| Crystal | Symmetry | System | Theory | Remark | Formation energy [eV] |
|---|---|---|---|---|---|
| GaAlNAs | R3m | neutral As vacancy, 28-atom cell, from the pure elements | MACE-MPA-0 (machine-learned potential) | - | 0.1 |
| Mo2Zr | #141 | V_Zr[0], under -0.8% of biaxial strain in the (001) plane, 24-atom cell, Mo-rich | DFT-LDA | doubtful: it includes the strain energy of another functional's geometry | 5.2 |
| Zr4HfC2N3 | #8 | H_i[0], 30-atom cell, from the pure elements | rev-vdW-DF2 | doubtful: it includes the strain energy of another functional's geometry | 1.4 |
| TiSc3N4 | #221 | V_Ti[0], 32-atom cell, from the pure elements | PET-OMat-S (machine-learned potential) | - | 3.9 |